Relaxed structures from a DFT study of these cases:
- N on Si's site with added H near the interface of SiO2 on Si(001) (model 3)
- N on Si's site near the interface of SiO2 on Si(001) (model 3)

They can include metastable forms and reference structures, such as a clean host or a free molecule. Learned potentials proposed many of the starting structures, and made any amorphous part.

A periodic cell (H7NO69Si132, charge +1, net moment 1 μB), relaxed in r2SCAN:
209
Lattice="10.8886 0 0 0 10.8886 0 0.5359 0.1607 30.0152" pbc="T T T"
O 2.813 8.167 0.136
O 8.331 2.676 0.234
Si 4.392 4.072 0.637
Si 1.661 7.077 0.582
Si 3.93 9.293 0.593
Si 1.279 1.233 0.681
Si 7.253 1.541 0.748
Si 7.451 7.332 0.721
Si 9.136 9.052 0.703
Si 9.451 3.734 0.821
Si 2.815 5.383 1.837
Si 8.326 5.485 1.936
Si 0.089 8.179 1.947
Si 5.582 8.174 1.897
Si 2.833 10.894 1.947
Si 5.68 2.737 2.048
Si 8.308 10.805 2.06
Si 0.063 2.573 2.158
Si 4.228 6.736 3.217
Si 4.234 1.346 3.297
Si 1.492 4.053 3.29
Si 9.719 6.752 3.337
Si 1.461 9.536 3.308
Si 6.994 4.133 3.363
Si 6.845 9.527 3.359
Si 9.637 1.224 3.476
Si 2.861 8.12 4.601
Si 8.282 8.129 4.647
Si 2.865 2.705 4.658
Si 8.302 2.701 4.724
Si 0.167 5.396 4.702
Si 5.566 5.445 4.682
Si 5.541 10.889 4.727
Si 0.15 10.807 4.785
Si 1.512 1.34 6.04
Si 4.223 4.065 6.019
Si 1.528 6.777 6.015
Si 6.938 6.788 6.035
Si 4.188 9.478 6.016
Si 6.925 1.352 6.059
Si 9.692 4.036 6.053
Si 9.632 9.452 6.056
Si 0.152 2.677 7.421
Si 5.573 2.717 7.4
Si 2.876 5.422 7.397
Si 8.307 5.404 7.379
Si 0.135 8.105 7.383
Si 5.57 8.147 7.397
Si 2.85 10.848 7.389
Si 8.293 10.855 7.402
Si 4.213 1.341 8.714
Si 1.528 4.042 8.743
Si 6.956 4.056 8.749
Si 9.677 6.743 8.732
Si 1.473 9.489 8.725
Si 9.665 1.31 8.763
Si 4.228 6.78 8.767
Si 6.925 9.508 8.757
Si 2.886 2.683 10.111
Si 8.3 2.679 10.116
Si 5.607 5.413 10.118
Si 11.045 5.385 10.087
Si 8.307 8.111 10.068
Si 2.832 8.153 10.099
Si 11.032 10.835 10.122
Si 5.554 10.899 10.088
Si 9.706 4.02 11.44
Si 1.507 6.74 11.44
Si 9.66 9.443 11.435
Si 4.162 9.574 11.424
Si 1.533 1.311 11.454
Si 6.896 1.351 11.47
Si 4.266 4.032 11.467
Si 6.97 6.779 11.462
Si 5.544 8.213 12.692
Si 8.244 10.799 12.726
Si 11.08 2.664 12.796
Si 2.921 5.416 12.787
Si 8.357 5.375 12.792
Si 11.001 8.053 12.798
Si 5.585 2.711 12.92
Si 2.855 10.895 12.904
Si 9.62 1.267 13.998
Si 1.577 4.047 14.132
Si 4.285 6.849 14.078
Si 1.481 9.397 14.123
Si 6.857 9.507 14.118
Si 6.999 4.114 14.222
Si 9.659 6.715 14.213
Si 4.221 1.364 14.337
Si 10.771 10.597 15.323
Si 8.397 2.633 15.448
Si 6.005 5.927 15.424
Si 7.913 7.825 15.388
Si 11.116 5.354 15.519
Si 2.904 8.129 15.509
Si 3.106 3.022 15.649
Si 5.606 10.852 15.644
O 0.852 0.62 16.278
Si 10.111 3.61 16.709
Si 9.145 9.486 16.745
Si 4.381 4.754 16.752
Si 1.812 6.527 16.831
Si 7.279 1.137 16.875
Si 4.336 9.334 16.933
O 2.331 2.529 17.049
Si 0.807 1.946 17.209
O 3.102 5.625 17.324
O 8.265 10.765 17.314
H 7.538 7.618 17.695
H 3.452 10.169 17.803
O 5.072 3.987 17.996
H 9.633 4.025 18.044
O 9.927 8.845 18.022
O 1.02 7.073 18.147
O 6.887 2.065 18.173
N 6.996 7.355 18.516
O 0.364 1.379 18.646
Si 5.606 8.337 18.694
Si 6.339 3.451 18.84
O 7.455 4.632 18.92
O 9.451 6.415 18.939
Si 10.56 7.602 18.864
Si 7.894 6.146 19.359
O 5.947 9.79 19.392
O 4.676 7.502 19.739
Si 10.892 1.269 20.207
O 5.801 3.118 20.313
O 10.995 8.143 20.319
O 9.288 1.176 20.514
O 4.614 0.793 20.791
O 0.646 10.763 20.752
O 0.598 2.601 20.863
Si 5.607 10.414 20.85
O 3.223 2.986 20.983
O 7.795 6.279 20.964
Si 4.685 2.359 21.203
Si 4.525 7.687 21.343
Si 10.871 9.398 21.331
O 1.565 4.959 21.513
O 6.99 10.953 21.475
Si 8.573 0.235 21.642
O 9.286 9.669 21.574
Si 1.785 3.338 21.654
O 3.001 7.293 21.692
O 4.901 9.227 21.715
O 5.516 6.695 22.141
Si 7.001 6.101 22.355
Si 2.303 6.049 22.45
O 5.188 2.534 22.734
O 0.71 9.056 22.72
O 6.978 4.532 22.76
O 8.821 0.89 23.096
O 1.645 2.777 23.158
O 3.478 5.206 23.182
O 7.686 6.966 23.532
Si 6.182 3.429 23.642
O 1.311 6.642 23.574
H 2.107 3.202 23.887
Si 0.65 8.059 23.982
O 7.173 2.443 24.446
O 10.021 7.773 24.39
Si 8.103 1.122 24.516
O 5.319 4.249 24.741
Si 3.928 5.054 24.713
Si 8.606 7.192 24.833
O 7.226 10.691 24.913
O 1.411 8.727 25.224
O 2.737 4.152 25.349
O 4.068 6.505 25.392
O 9.287 1.384 25.585
O 8.769 5.753 25.573
O 5.447 8.778 25.741
O 7.968 8.291 25.844
H 2.911 10.633 25.939
Si 6.893 9.496 25.959
O 0.728 2.643 26.183
Si 2.182 9.461 26.433
Si 4.541 7.628 26.454
Si 2.001 3.521 26.633
Si 10.135 2.189 26.684
Si 8.955 5.133 27.05
O 9.346 3.559 27.064
O 3.237 8.376 27.059
O 3.075 2.574 27.38
O 6.916 10.175 27.435
O 5.218 4.157 27.452
O 1.602 4.762 27.578
O 5.387 6.833 27.6
O 1.113 9.95 27.553
O 5.365 1.448 27.729
O 7.567 5.305 27.85
O 10.138 5.993 27.784
O 10.347 1.159 27.927
Si 4.533 2.799 28.026
Si 5.991 5.426 28.126
Si 6.13 0.227 28.476
Si 0.573 5.496 28.57
Si 11.022 10.72 28.573
O 9.912 9.674 29.146
O 1.378 6.704 29.28
H 7.704 7.26 29.303
O 5.064 10.191 29.279
O 7.191 0.909 29.479
O 4.395 3.065 29.624
O 10.967 4.4 29.644
H 2.312 2.308 29.668
O 5.759 5.323 29.738
O 0.927 0.255 29.922

A periodic cell (H7NO69Si132), relaxed in r2SCAN:
209
Lattice="10.8886 0 0 0 10.8886 0 0.5359 0.1607 30.0152" pbc="T T T"
O 2.818 8.191 0.15
O 8.326 2.705 0.239
Si 1.67 7.104 0.619
Si 3.937 9.313 0.621
Si 1.283 1.253 0.702
Si 4.375 4.089 0.651
Si 7.446 7.364 0.746
Si 9.137 9.074 0.726
Si 7.251 1.568 0.769
Si 9.446 3.757 0.846
Si 2.807 5.402 1.852
Si 8.319 5.508 1.945
Si 5.576 8.197 1.922
Si 2.835 0.028 1.96
Si 0.085 8.2 1.961
Si 5.669 2.757 2.05
Si 8.297 10.829 2.068
Si 0.048 2.587 2.171
Si 4.216 6.756 3.242
Si 4.224 1.375 3.317
Si 1.476 4.073 3.308
Si 1.448 9.564 3.326
Si 6.977 4.159 3.375
Si 9.704 6.778 3.355
Si 6.834 9.556 3.38
Si 9.622 1.242 3.5
Si 2.84 8.143 4.605
Si 5.523 0.025 4.739
Si 2.847 2.729 4.668
Si 8.281 2.724 4.724
Si 0.146 5.417 4.711
Si 5.55 5.462 4.693
Si 8.264 8.154 4.657
Si 0.133 10.83 4.796
Si 4.199 4.09 6.038
Si 1.503 6.805 6.027
Si 6.914 6.814 6.049
Si 4.157 9.505 6.028
Si 1.489 1.367 6.056
Si 6.901 1.382 6.073
Si 9.664 4.06 6.064
Si 9.609 9.478 6.072
Si 5.546 2.741 7.409
Si 11.009 2.701 7.423
Si 2.846 5.449 7.4
Si 8.278 5.426 7.384
Si 10.993 8.128 7.39
Si 5.536 8.171 7.396
Si 2.82 10.874 7.396
Si 8.264 10.881 7.406
Si 4.178 1.37 8.727
Si 1.49 4.072 8.748
Si 9.642 6.768 8.743
Si 1.436 9.518 8.739
Si 9.63 1.339 8.773
Si 6.924 4.082 8.765
Si 4.193 6.81 8.778
Si 6.881 9.538 8.758
Si 2.843 2.715 10.109
Si 8.267 2.703 10.127
Si 5.569 5.44 10.119
Si 11.005 5.405 10.09
Si 8.255 8.136 10.056
Si 2.791 8.18 10.103
Si 5.515 10.927 10.092
Si 10.988 10.863 10.126
Si 1.459 6.767 11.445
Si 9.59 9.474 11.426
Si 4.119 9.605 11.431
Si 1.484 1.349 11.459
Si 6.855 1.375 11.483
Si 9.669 4.048 11.46
Si 4.219 4.066 11.472
Si 6.928 6.806 11.468
Si 5.504 8.243 12.688
Si 8.19 10.82 12.745
Si 11.04 2.693 12.816
Si 8.311 5.404 12.8
Si 2.879 5.452 12.792
Si 10.91 8.067 12.767
Si 5.537 2.743 12.914
Si 2.799 10.928 12.897
Si 9.563 1.297 14.017
Si 4.231 6.905 14.084
Si 1.361 9.44 14.063
Si 6.801 9.518 14.145
Si 1.547 4.085 14.151
Si 6.942 4.148 14.227
Si 9.596 6.748 14.233
Si 4.17 1.403 14.333
Si 10.696 10.614 15.336
Si 5.945 5.964 15.426
Si 7.852 7.845 15.439
Si 2.762 8.184 15.43
Si 8.329 2.659 15.456
Si 11.07 5.389 15.528
Si 5.532 10.88 15.646
Si 3.084 3.059 15.667
O 0.822 0.61 16.283
Si 10.075 3.62 16.687
Si 4.362 4.798 16.778
Si 1.776 6.569 16.823
Si 9.075 9.492 16.777
Si 7.215 1.148 16.879
Si 4.065 9.478 16.862
O 2.298 2.539 17.055
Si 0.771 1.959 17.181
O 3.066 5.666 17.323
O 8.204 10.785 17.336
O 4.812 8.281 17.734
H 7.155 7.246 17.783
H 3.25 10.322 17.779
H 9.643 4.009 18.044
O 5.102 4.114 18.054
O 9.86 8.853 18.058
O 6.802 2.066 18.181
O 1.033 7.162 18.153
O 11.203 1.418 18.628
N 6.977 7.208 18.789
Si 6.339 3.467 18.871
Si 10.559 7.637 18.881
O 7.551 4.548 19.007
O 9.528 6.382 18.98
Si 5.632 8.193 19.138
Si 8.014 6.043 19.487
O 5.96 9.784 19.48
Si 10.877 1.344 20.193
O 5.788 3.135 20.343
O 10.986 8.206 20.336
O 9.279 1.274 20.537
O 0.626 10.838 20.746
O 4.595 0.805 20.831
O 0.606 2.681 20.82
Si 5.626 10.459 20.923
O 3.225 3 21.022
O 8.03 6.138 21.097
Si 4.684 2.372 21.239
Si 4.742 7.738 21.252
Si 10.849 9.476 21.326
O 3.2 7.248 21.442
O 6.99 0.185 21.516
O 1.63 5.03 21.452
Si 1.779 3.407 21.638
O 9.262 9.751 21.565
Si 8.576 0.33 21.664
O 4.976 9.264 21.836
O 5.67 6.688 22.072
Si 2.44 6.121 22.326
Si 7.116 6.064 22.422
O 0.674 9.17 22.732
O 5.196 2.535 22.767
O 7.011 4.514 22.87
O 8.844 0.966 23.122
O 1.571 2.895 23.149
O 3.556 5.265 23.136
O 1.489 6.802 23.432
O 7.74 6.975 23.596
Si 6.17 3.414 23.709
H 1.993 3.342 23.89
Si 0.719 8.12 23.95
O 10.131 7.687 24.391
O 7.144 2.424 24.526
Si 8.128 1.142 24.554
Si 3.92 5.096 24.692
O 5.269 4.226 24.779
Si 8.692 7.194 24.876
O 7.292 10.681 24.922
O 1.463 8.783 25.204
O 2.674 4.257 25.314
O 4.1 6.54 25.371
O 9.314 1.414 25.614
O 8.807 5.754 25.617
O 5.536 8.759 25.743
O 8.086 8.327 25.871
Si 6.967 9.498 25.985
H 2.935 10.683 25.974
O 0.743 2.686 26.192
Si 2.218 9.494 26.442
Si 4.588 7.641 26.451
Si 2.017 3.574 26.625
Si 10.165 2.211 26.719
O 3.289 8.41 27.039
O 9.366 3.57 27.113
Si 8.987 5.147 27.102
O 3.128 2.627 27.307
O 6.945 10.193 27.45
O 5.293 4.156 27.462
O 1.634 4.781 27.615
O 5.41 6.831 27.598
O 1.131 9.944 27.56
O 5.365 1.446 27.741
O 10.175 6.013 27.808
O 10.395 1.167 27.939
O 7.603 5.338 27.898
Si 4.561 2.818 28.022
Si 6.021 5.437 28.156
Si 6.144 0.237 28.497
Si 0.602 5.513 28.611
Si 11.05 10.719 28.594
O 9.927 9.688 29.159
O 1.4 6.728 29.303
H 7.688 7.306 29.328
O 5.087 10.192 29.294
O 7.203 0.938 29.484
O 4.376 3.101 29.609
H 2.3 2.324 29.674
O 10.977 4.416 29.669
O 5.754 5.342 29.756
O 0.962 0.251 29.932

A periodic cell (H7NO69Si132, charge -1, net moment 1 μB), relaxed in r2SCAN:
209
Lattice="10.8886 0 0 0 10.8886 0 0.5359 0.1607 30.0152" pbc="T T T"
O 2.814 8.19 0.132
O 8.323 2.705 0.227
Si 1.663 7.102 0.605
Si 3.927 9.315 0.616
Si 1.285 1.263 0.706
Si 4.389 4.104 0.659
Si 7.455 7.365 0.745
Si 9.139 9.082 0.729
Si 7.249 1.571 0.767
Si 9.444 3.757 0.836
Si 2.811 5.409 1.845
Si 8.331 5.51 1.944
Si 5.579 8.202 1.91
Si 2.834 0.027 1.96
Si 0.092 8.203 1.954
Si 5.68 2.766 2.055
Si 8.301 10.836 2.066
Si 0.049 2.595 2.167
Si 4.227 6.759 3.235
Si 4.234 1.374 3.313
Si 1.489 4.072 3.303
Si 1.46 9.559 3.329
Si 6.995 4.16 3.38
Si 9.721 6.778 3.351
Si 6.843 9.555 3.375
Si 9.631 1.245 3.498
Si 2.861 8.143 4.606
Si 8.284 8.157 4.646
Si 5.54 0.026 4.735
Si 2.863 2.729 4.663
Si 8.3 2.726 4.728
Si 0.166 5.419 4.708
Si 5.563 5.464 4.686
Si 0.147 10.832 4.791
Si 4.219 4.086 6.035
Si 1.529 6.8 6.027
Si 6.938 6.814 6.036
Si 4.186 9.501 6.029
Si 1.51 1.364 6.051
Si 6.924 1.379 6.073
Si 9.689 4.059 6.065
Si 9.631 9.476 6.069
Si 0.15 2.702 7.421
Si 5.571 2.74 7.405
Si 2.875 5.445 7.401
Si 8.302 5.431 7.374
Si 0.133 8.129 7.386
Si 5.574 8.168 7.394
Si 2.848 10.872 7.388
Si 8.294 10.88 7.405
Si 4.211 1.358 8.722
Si 9.67 6.766 8.736
Si 1.476 9.513 8.735
Si 9.665 1.339 8.774
Si 1.521 4.066 8.752
Si 6.954 4.085 8.753
Si 4.232 6.805 8.772
Si 6.925 9.529 8.76
Si 2.884 2.705 10.107
Si 8.298 2.713 10.114
Si 5.607 5.437 10.12
Si 11.032 5.408 10.083
Si 8.308 8.136 10.069
Si 2.843 8.178 10.096
Si 5.552 10.914 10.084
Si 11.031 10.859 10.12
Si 1.508 6.761 11.426
Si 9.66 9.47 11.441
Si 4.177 9.586 11.443
Si 1.532 1.335 11.46
Si 6.89 1.376 11.459
Si 4.261 4.051 11.472
Si 9.694 4.058 11.459
Si 6.968 6.806 11.473
Si 5.553 8.223 12.72
Si 8.236 10.83 12.715
Si 11.074 2.691 12.792
Si 2.907 5.437 12.776
Si 8.344 5.414 12.816
Si 11.011 8.074 12.783
Si 5.58 2.723 12.911
Si 2.859 10.913 12.903
Si 9.621 1.284 13.991
Si 1.578 4.061 14.136
Si 4.283 6.835 14.085
Si 1.478 9.421 14.12
Si 6.89 9.528 14.131
Si 6.961 4.138 14.223
Si 9.663 6.777 14.216
Si 4.211 1.39 14.347
Si 10.817 10.664 15.329
Si 8.388 2.668 15.419
Si 5.948 5.898 15.447
Si 8.042 7.973 15.435
Si 11.112 5.391 15.498
Si 2.906 8.14 15.491
Si 5.623 10.88 15.634
Si 3.09 3.034 15.673
O 0.947 0.742 16.189
Si 10.095 3.655 16.687
Si 4.35 4.747 16.723
Si 9.229 9.59 16.734
Si 1.81 6.546 16.821
Si 7.297 1.176 16.861
Si 4.34 9.357 16.907
O 2.323 2.601 17.109
Si 0.802 2.007 17.186
O 3.085 5.636 17.328
O 8.302 10.837 17.33
H 7.383 7.488 17.556
H 3.461 10.187 17.789
O 5.055 4.016 18.001
H 9.62 4.062 18.027
O 9.964 8.923 18.045
O 1.019 7.098 18.145
O 6.893 2.105 18.166
N 6.969 7.373 18.488
O 11.211 1.364 18.595
Si 5.595 8.369 18.67
Si 6.337 3.492 18.814
Si 10.562 7.649 18.846
O 7.458 4.67 18.921
O 9.445 6.468 18.939
Si 7.883 6.194 19.332
O 5.958 9.809 19.401
O 4.664 7.558 19.747
Si 10.887 1.291 20.161
O 5.82 3.154 20.304
O 11 8.161 20.324
O 9.291 1.219 20.52
O 0.642 10.794 20.735
O 4.619 0.829 20.783
O 0.62 2.627 20.796
Si 5.611 10.446 20.842
O 7.773 6.34 20.945
O 3.237 3.028 20.971
Si 4.7 2.398 21.18
Si 4.521 7.737 21.342
Si 10.869 9.428 21.311
O 1.567 4.995 21.485
O 6.989 10.993 21.479
Si 8.574 0.271 21.635
Si 1.786 3.371 21.611
O 9.284 9.704 21.565
O 2.999 7.339 21.704
O 4.898 9.275 21.728
O 5.507 6.745 22.156
Si 6.996 6.15 22.339
Si 2.293 6.084 22.433
O 5.189 2.573 22.72
O 0.7 9.102 22.714
O 6.974 4.581 22.752
O 8.819 0.915 23.097
O 1.619 2.815 23.117
O 3.457 5.24 23.178
O 1.279 6.67 23.545
O 7.697 7.003 23.521
Si 6.179 3.471 23.626
H 2.073 3.238 23.852
Si 0.644 8.097 23.968
O 7.172 2.484 24.43
O 10.019 7.825 24.4
Si 8.096 1.158 24.512
O 5.308 4.284 24.726
Si 3.915 5.085 24.707
Si 8.603 7.233 24.831
O 7.211 10.733 24.915
O 1.43 8.749 25.202
O 2.726 4.181 25.344
O 4.057 6.536 25.387
O 9.279 1.422 25.581
O 8.772 5.797 25.575
O 5.436 8.809 25.742
O 7.955 8.333 25.835
H 2.905 10.658 25.945
Si 6.879 9.536 25.965
O 0.725 2.671 26.18
Si 2.172 9.485 26.432
Si 4.534 7.654 26.456
Si 1.996 3.553 26.637
Si 10.13 2.22 26.688
O 9.343 3.595 27.049
Si 8.957 5.171 27.054
O 3.227 8.399 27.057
O 3.074 2.609 27.377
O 5.221 4.181 27.447
O 6.903 10.212 27.436
O 1.083 9.969 27.529
O 1.591 4.795 27.573
O 5.383 6.855 27.591
O 5.352 1.471 27.735
O 7.562 5.337 27.839
O 10.14 6.025 27.784
O 10.341 1.183 27.919
Si 4.53 2.829 28.037
Si 5.987 5.45 28.134
Si 6.12 0.256 28.497
Si 0.57 5.522 28.588
Si 11.02 10.747 28.58
O 9.915 9.709 29.161
O 1.381 6.724 29.29
H 7.71 7.294 29.325
O 5.061 10.211 29.288
O 7.187 0.946 29.481
O 4.396 3.103 29.626
O 10.953 4.414 29.637
H 2.323 2.352 29.708
O 5.755 5.349 29.738
O 0.96 0.292 29.894

A periodic cell (H7NO69Si132, charge -2), relaxed in r2SCAN:
209
Lattice="10.8886 0 0 0 10.8886 0 0.5359 0.1607 30.0152" pbc="T T T"
O 2.812 8.198 0.14
O 8.324 2.71 0.24
Si 1.664 7.112 0.635
Si 3.924 9.319 0.643
Si 1.291 1.274 0.736
Si 4.393 4.111 0.689
Si 7.251 1.58 0.799
Si 7.461 7.374 0.78
Si 9.139 9.088 0.759
Si 9.441 3.758 0.866
Si 2.812 5.416 1.862
Si 5.577 8.212 1.929
Si 2.835 0.031 1.982
Si 8.337 5.514 1.965
Si 0.089 8.212 1.977
Si 5.684 2.775 2.079
Si 8.3 10.84 2.087
Si 0.045 2.594 2.189
Si 4.234 1.382 3.332
Si 1.489 4.075 3.317
Si 4.226 6.767 3.253
Si 6.996 4.173 3.402
Si 9.722 6.784 3.373
Si 1.459 9.565 3.351
Si 6.841 9.563 3.395
Si 9.625 1.249 3.523
Si 2.862 8.149 4.611
Si 8.283 8.165 4.646
Si 5.536 0.033 4.745
Si 2.861 2.736 4.669
Si 8.296 2.736 4.735
Si 0.166 5.42 4.715
Si 5.559 5.474 4.696
Si 0.144 10.836 4.803
Si 4.215 4.094 6.041
Si 1.53 6.805 6.031
Si 6.938 6.826 6.045
Si 4.183 9.507 6.036
Si 1.508 1.372 6.058
Si 6.922 1.389 6.079
Si 9.688 4.063 6.072
Si 9.626 9.478 6.076
Si 0.147 2.709 7.42
Si 5.567 2.748 7.401
Si 8.302 5.436 7.37
Si 2.874 5.451 7.399
Si 11.018 8.132 7.38
Si 5.57 8.178 7.393
Si 2.846 10.877 7.385
Si 8.291 10.887 7.4
Si 4.209 1.366 8.717
Si 1.518 4.074 8.749
Si 6.954 4.089 8.747
Si 9.668 6.772 8.732
Si 1.471 9.518 8.728
Si 9.661 1.345 8.77
Si 4.226 6.815 8.768
Si 6.921 9.539 8.758
Si 2.881 2.712 10.096
Si 8.296 2.719 10.104
Si 5.604 5.444 10.109
Si 11.028 5.413 10.075
Si 8.307 8.145 10.057
Si 2.837 8.186 10.086
Si 5.546 10.923 10.076
Si 11.025 10.863 10.109
Si 1.528 1.34 11.448
Si 1.506 6.766 11.42
Si 9.657 9.475 11.436
Si 4.17 9.595 11.433
Si 6.886 1.385 11.453
Si 4.259 4.056 11.461
Si 9.69 4.063 11.451
Si 6.966 6.813 11.461
Si 5.546 8.229 12.701
Si 8.232 10.834 12.706
Si 11.071 2.695 12.78
Si 2.906 5.441 12.761
Si 8.339 5.42 12.8
Si 11.005 8.079 12.775
Si 5.575 2.731 12.899
Si 2.852 10.921 12.891
Si 9.621 1.286 13.982
Si 1.578 4.065 14.121
Si 4.279 6.842 14.068
Si 1.471 9.43 14.111
Si 6.881 9.531 14.117
Si 6.958 4.143 14.209
Si 9.654 6.782 14.204
Si 4.204 1.401 14.334
Si 10.809 10.666 15.32
Si 8.384 2.672 15.403
Si 5.948 5.91 15.428
Si 8.027 7.973 15.42
Si 11.108 5.396 15.481
Si 2.902 8.145 15.476
Si 5.616 10.887 15.619
Si 3.086 3.042 15.658
O 0.932 0.731 16.207
Si 10.091 3.66 16.671
Si 4.348 4.758 16.707
Si 9.216 9.592 16.718
Si 7.29 1.181 16.846
Si 1.805 6.55 16.802
Si 4.337 9.36 16.893
O 2.319 2.604 17.097
Si 0.797 2.015 17.178
O 3.081 5.643 17.319
O 8.292 10.839 17.322
H 7.385 7.493 17.559
H 3.463 10.183 17.789
O 5.053 4.032 17.994
H 9.617 4.067 18.013
O 9.948 8.925 18.037
O 1.013 7.103 18.132
O 6.886 2.111 18.156
N 6.968 7.377 18.491
O 11.215 1.399 18.606
Si 5.59 8.371 18.66
Si 6.331 3.497 18.803
Si 10.556 7.653 18.832
O 7.454 4.672 18.931
O 9.443 6.469 18.944
Si 7.881 6.198 19.334
O 5.953 9.809 19.4
O 4.662 7.56 19.745
Si 10.885 1.301 20.166
O 5.809 3.156 20.294
O 10.999 8.167 20.311
O 9.288 1.224 20.527
O 0.637 10.798 20.729
O 4.616 0.829 20.787
O 0.614 2.626 20.83
Si 5.608 10.447 20.839
O 7.775 6.345 20.95
O 3.231 3.025 20.985
Si 4.699 2.4 21.179
Si 4.522 7.738 21.339
Si 10.866 9.429 21.302
O 1.566 4.994 21.506
O 6.986 10.993 21.479
Si 8.572 0.271 21.637
Si 1.785 3.371 21.634
O 9.281 9.704 21.559
O 3 7.336 21.706
O 4.895 9.276 21.728
O 5.508 6.748 22.155
Si 6.998 6.156 22.344
Si 2.295 6.088 22.447
O 5.196 2.575 22.716
O 0.698 9.103 22.705
O 6.973 4.586 22.756
O 8.816 0.905 23.104
O 1.629 2.819 23.142
O 3.459 5.246 23.195
O 7.694 7.006 23.53
Si 6.18 3.473 23.629
O 1.282 6.682 23.554
H 2.072 3.254 23.879
Si 0.642 8.109 23.97
O 7.178 2.488 24.427
O 10.015 7.836 24.395
Si 8.101 1.161 24.523
O 5.306 4.278 24.731
Si 3.918 5.089 24.725
Si 8.602 7.242 24.841
O 7.212 10.743 24.936
O 1.425 8.771 25.199
O 2.724 4.196 25.364
O 4.074 6.543 25.392
O 9.291 1.437 25.579
O 8.779 5.809 25.585
O 7.957 8.344 25.842
O 5.438 8.819 25.766
Si 6.881 9.547 25.991
H 2.907 10.661 25.96
O 0.73 2.683 26.198
Si 2.166 9.492 26.443
Si 4.535 7.659 26.474
Si 10.133 2.228 26.701
Si 2.001 3.563 26.663
O 9.34 3.602 27.051
Si 8.962 5.181 27.068
O 3.217 8.396 27.056
O 3.084 2.617 27.388
O 5.228 4.187 27.459
O 1.073 9.975 27.531
O 6.908 10.223 27.458
O 1.595 4.802 27.599
O 5.38 6.858 27.607
O 5.355 1.475 27.751
O 7.563 5.35 27.842
O 10.15 6.03 27.791
O 10.336 1.183 27.922
Si 4.539 2.835 28.059
Si 5.99 5.455 28.157
Si 6.121 0.263 28.528
Si 0.571 5.528 28.618
Si 11.021 10.754 28.599
O 9.923 9.719 29.185
O 1.382 6.731 29.313
O 5.06 10.213 29.305
H 7.709 7.295 29.36
O 7.185 0.96 29.505
O 4.404 3.115 29.641
O 10.942 4.418 29.652
H 2.334 2.376 29.751
O 5.763 5.351 29.755
O 0.981 0.314 29.888
